DFT results

B(SH)$_2$ + SH dissociation channel of the isolated B(SH)$_3$ molecule / CCSD(T)//ωB97X-D3(BJ) (remark: not checked against measurements) / bond dissociation energy at 0 K: 4.28 eV
CaSi (space group Cmcm), interstitial C / RPBE (remark: not checked against measurements) / formation energy relative to that of C's most stable site (extreme Ca-rich limit, where a native defect costs no energy): 0.73 eV / formation energy relative to that of C's most stable site (extreme Si-rich limit, where a native defect costs no energy): 0.00 eV / formation energy relative to that of C's most stable site (chemical potentials midway between their two extremes): 0.00 eV
MoN(CO)2* dissociation to Mo(CO)2* and N* on β-Mo2N(001) (Mo/N termination) / harmonic transition-state theory on r2SCAN+rVV10//rev-vdW-DF2 (remark: the same calculation in rev-vdW-DF2 missed its lab check on barriers; the barrier may be far too high, as the path may not begin at the reactant's lowest pose) / log10 of the forward rate constant in s⁻¹ (200 °C): 3.8 / log10 of the forward rate constant in s⁻¹ (300 °C): 5.4 / log10 of the forward rate constant in s⁻¹ (400 °C): 6.5
indium gallium oxide (amorphous, 3 In per 1 Ga), Ga atom (bonded to 5 O; 3.83 Å from the defect) at an O vacancy (charge 0; the missing O was bonded to 3 In and 1 Ga; nearest metals Ga at 1.6 Å, In at 1.9 Å, In at 2.4 Å, In at 2.5 Å and In at 3.7 Å) / HSE06 on r2SCAN geometries (remark: such values missed their lab check; a learned potential made the glass) / quadrupole coupling C_Q of ⁷¹Ga: 13.9 MHz
CdTe (space group F$\bar{4}$3m), in tension along [100], other stresses relaxed / r²SCAN / Young's modulus (at small strain): 23.8 GPa
Ru (space group P6$_3$/mmc), V on Ru's site at the I2 stacking fault on (0001) / PBEsol on r2SCAN geometries (remark: not checked against measurements; the reference site may not be converged) / segregation energy (on the site nearest the fault plane, negative if bound): -0.041 eV
amorphous InGaZnO4 of low density (4.75 g/cm³), O atom (bonded to 1 In, 1 Ga and 2 Zn at 1.84 to 2.30 Å), defect-free, quenched sample 3 / LAK on r2SCAN geometries (remark: such values missed their lab check; a learned potential made the glass; the sign means little, as η is near 1) / quadrupole coupling C_Q of ¹⁷O: 1.55 MHz
TiN/o-Hf$_{0.5}$Zr$_{0.5}$O$_2$/TiN stack in short circuit ((001)-oriented Pca2_1 film, Ti-terminated (111) electrodes), 8 cation planes thick, ordered alloy, rock-salt TiN strained to fit the film, abrupt single-domain model, polarization counted from cubic fluorite, with 1/6 O added for each outermost cation at its top interface, polarized toward the top interface, planes counted from the interface that the polarization points away from / r2SCAN+rVV10 (remark: not checked against measurements) / density of states at the Fermi level in cation plane 1: 0.24 per eV per cation / density of states at the Fermi level in cation plane 2: 0.012 per eV per cation / density of states at the Fermi level in cation plane 3: 0.0017 per eV per cation / density of states at the Fermi level in cation plane 4: 0.00019 per eV per cation / density of states at the Fermi level in cation plane 5: 0.00032 per eV per cation / density of states at the Fermi level in cation plane 6: 0.0049 per eV per cation
β-Si3N4(0001) with 6.0 NH2 and 6.0 NH per nm², band of the symmetric N-H stretch of NH2 bonded to Si (2 modes per cell) at the reacting site after the step N-H* + Hf(NMe2)4 → N-Hf(NMe2)3* + HNMe2, 1.5 nm² cell / GGA-PBEsol (remark: the product may have lower forms) / mean length of the stretching bonds: 1.023 Å
gaseous ScCl3(OH2), name: aquatrichloroscandium / ωB97X-D3(BJ) / largest Cl-Sc-O angle: 108 degrees
In-doped rocksalt AlN with 16.7% of the cation sites substituted, stress-free, one quasi-random Al40In8N48 cell / HSE06 on r2SCAN+rVV10 geometries (remark: not checked against measurements) / highest filled level relative to the wurtzite phase's (aligned at the anions): 0.62 eV / lowest empty level relative to the wurtzite phase's (aligned at the anions): 1.30 eV
La2Zn17 (space group R-3m), r2SCAN structure / r²SCAN / mean Fermi velocity: 7.28 ×10⁵ m/s
cyclo-[CH(SiI$_2$)CHCHCHCH] on Si-terminated TaSi$_2$(10$\bar{1}$2) / RPBE//rev-vdW-DF2 (remark: the same calculation in rev-vdW-DF2 missed its lab check; some starts fell apart, so it may be short-lived) / formation energy (against HI(g), SiH4(g), CH4(g) and H2(g)): 5.21 eV
gaseous GaMe2(OSiH3), name: dimethyl(siloxo)gallium / ωB97M-V//ωB97X-D3(BJ) (remark: not checked against measurements) / vertical ionization energy: 9.94 eV / adiabatic ionization energy: 9.16 eV / adiabatic electron affinity: 0.25 eV / anion vertical detachment energy: 1.30 eV
wurtzite GaN (space group P63mc), As on N's site next to O on N's site, charge +1, atom: Ga with 2 N at 1.91 Å, 1 O at 2.02 Å and 1 As at 2.25 Å, 2.0 Å from the defect / PBEsol ΔSCF on r2SCAN geometries (remark: such values missed their lab check, which had only other elements) / core-level Ga 2p binding-energy shift (relative to the perfect crystal): 0.71 eV
polar orthorhombic (Pca21) Hf0.5Zr0.5O2 with La on 6.25% of the cation sites and compensating vacancies on 1.56% of the O sites, (001) film at -2% biaxial strain, one quasi-random Hf15Zr15La2O63 cell / r2SCAN+rVV10 (remark: not checked against measurements) / lattice constant a: 5.176 Å / lattice constant b: 4.965 Å / lattice constant c: 5.180 Å
B in place of one Al atom 2.1 Å below the Al/Co-terminated CoAl(110) surface / BEEF-vdW on rescaled rev-vdW-DF2 geometries (remark: the same calculation in rev-vdW-DF2 missed its lab check on pure metals) / substitution energy (B taken from gaseous BH3 minus 3/2 H2, Al returned to solid Al): 0.71 eV / segregation energy (from the like site 4.1 Å deep, negative if this site is favored): -0.37 eV
hydroxylated α-Al$_2$O$_3$(0001) at 15.3 bridging OH per 100 Å², after replacing 15.3 OH per 100 Å² by Cl, 1.37 nm² cell / r2SCAN+rVV10 (remark: a rebuilt layer, which a real surface needn't reach) / shift of the vacuum level from the unmodified surface (against the potential deep in the slab): 2.56 eV
gas-phase reaction Mo(EtCp)(CO)2(NO) → Mo(EtCp)(CO)(NO) + CO / PBE0-D3(BJ) / Mo-C distance to the leaving ligand in the reactant: 1.978 Å / total Wiberg-Mayer bond order to the leaving ligand: 1.01 / relaxed force constant of the bond that breaks: 271 N/m / Bader charge on the leaving ligand in the reactant: -0.29 e / electronic dissociation energy to unrelaxed fragments: 250 kJ/mol
rearranged form of bare β-Ga2O3(010), after replacing 0.7 O per nm² by S, 1.37 nm² cell / rev-vdW-DF2//r2SCAN+rVV10 / shift of the vacuum level from the unmodified surface (against the potential deep in the slab): 0.02 eV
C (space group Fd$\bar{3}$m), $\mathrm{V_{C}}$–$\mathrm{As_{C}}$, charge 0, spin 1/2, about C2h symmetry, nucleus: C with 4 C at 1.54 to 1.56 Å, 1.54 Å from the atom with the most spin, mean of 4 alike / HSE / principal ¹³C hyperfine value (smallest in size): -4.62 MHz / principal ¹³C hyperfine value (middle in size): -6.48 MHz / principal ¹³C hyperfine value (largest in size): -6.90 MHz / core-polarization part of the isotropic ¹³C hyperfine coupling: 0.21 MHz
Mo (space group Im$\bar{3}$m), kink in the step along [1-11] on the (110) surface, unreconstructed, from the vicinal (11 7 -2) surface with kinks 7.2 Å apart and terraces 8.6 Å wide / GGA-PBEsol / lowering of the kink energy by relaxation: 97 meV / number of missing neighbours per kink (within 3.25 Å, beyond the straight step's): 0.67
reaction Al(N(CH3)2)2(Me-amd)* → Al(N(CH3)2)2* + Me-amd* on Al-terminated RuAl(100), Me-amd: N,N'-dimethylacetamidinate / r2SCAN+rVV10//rev-vdW-DF2 (remark: this method puts whole depositions too far uphill) / reaction energy (each species adsorbed separately): -0.11 eV
fluorinated monoclinic HfO$_2$($\bar{1}$11) with a surface F density of 18.3 × 10¹⁴ cm⁻², surface Hf atom (bonded to 3 O and 4 F, and to O of the adsorbate; 2.2 Å below the adsorbate-free surface's top heavy atom) beside intact adsorbed RuO4, coverage 0.76 per nm² / HSE06 ΔSCF on r2SCAN+rVV10 geometries (remark: its lab check passed, but had no case like this; the surface is metastable, as it has a lower form; a bond of the surface opens; less sure for a transition metal in a compound) / core-level Hf 4f7/2 binding-energy shift (relative to the substrate's own line): 1.06 eV
the gas-phase dissociative ionization e⁻ + SnH3(NHtBu) → SnH2(NHtBu)⁺ + H + 2 e⁻ / ωB97M-V//ωB97X-D3(BJ) (remark: not checked against measurements) / thermochemical threshold energy at 0 K: 9.60 eV
cleavage of the Si–O bond in Si(OH)$_3$-OH by aqueous HF$_2$⁻, 3 further explicit waters, etchant at 1 mol/L, associative path / B3LYP-D4/C-PCM (remark: this method missed its lab check) / Gibbs energy rise at 25 °C (between the two points that set ωB97M-V's barrier): 53.6 kJ/mol
Mn segregated to the coincidence interface between Cu(111) and N-terminated wurtzite AlN(000$\bar{1}$), substituting for Cu 0.8 Å from the interface plane, one solute atom per 0.72 nm², matched at 13:9 surface cells, rotated by 13.9°, AlN strained by -2.2% and -2.2% / r²SCAN (remark: not checked against measurements; an idealized interface, with no sites tried inside the AlN) / segregation energy from a substitutional site in bulk Cu (negative if bound): -1.10 eV
Cu(P(CH3)3)(acac) adsorbed on Al-terminated θ-CuAl2(001), acac: acetylacetonate / rev-vdW-DF2 (remark: a bond is so stretched that an adsorbate may be little more than its pieces) / zero-point energy change on adsorption: -0.01 eV / net Bader charge on the adsorbate: -2.99 e / work function change on adsorption (one adsorbate per 1.83 nm²): -0.79 eV / highest harmonic wavenumber of the adsorbate: 3067 cm-1
H/Si(100)-(2×1) at 1 ML coverage (one H on each dimerized Si), gain peak (mostly the rock of CH3 bonded to N; the lower in wavenumber of 2 such) in the infrared difference spectrum (after less before, reacting groups only, field normal to the surface, 20 cm-1 line width) of the step Si-H* + Hf(NEtMe)4 → Si-NEtMe* + HfH(NEtMe)3, 1.2 nm² cell / r2SCAN+rVV10 (remark: not checked against measurements; this method's intensities are noisy on Si and Ge, and weak ones by twofold or more; the product may have lower forms) / infrared intensity gained (per cell, as that of one line of the same height): 1.1 km/mol
amorphous silicon oxycarbide with 9% C and no H (modelled as Si42C10O64), reaction Si-O + H2O → Si-OH + H-O of one molecule with one Si-O bond, at one 1.67 Å bond picked for a low transition state, with the attacked Si bonded to 4 O, and the leaving O to 2 Si at an angle of 133° to the bond, in the product / r2SCAN+rVV10 (remark: the glass is a bond-switching model) / Bader charge of the attacked Si: 3.25 e / Bader charge of the leaving O: -1.46 e / Bader charge of the molecule's O: -1.47 e / Bader charge of the transferred H: 0.67 e
gas-phase dissociative electron attachment e⁻ + tBu-dad → (CH3)2CNCHCHNC(CH3)3 + CH3⁻, parent molecule: 1,4-di-tert-butyl-1,4-diazabutadiene / ωB97M-V//ωB97X-D3(BJ) (remark: not checked against measurements) / thermochemical threshold energy at 0 K: 2.80 eV
amorphous In-Ga-Zn-O (In:Ga:Zn = 1:3:2), Ga atom (neighbours O at 1.84, 1.85 and 1.88 Å; H at 1.54 Å; nearest metal Ga at 3.02 Å; 1.54 Å from the defect) at interstitial H (charge -1; as H on metal; nearest metals Ga at 1.5 Å, Zn at 2.5 Å, In at 2.5 Å, Ga at 3.0 Å and Zn at 3.4 Å) / HSE06 ΔSCF on r2SCAN geometries (remark: not checked against measurements; a learned potential made the glass; usually not the lowest form at this charge; without the cell's charged background, about 0.2 eV higher per unit of positive charge) / core-level Ga 2p binding-energy shift (relative to its element's mean in the defect-free film): -0.78 eV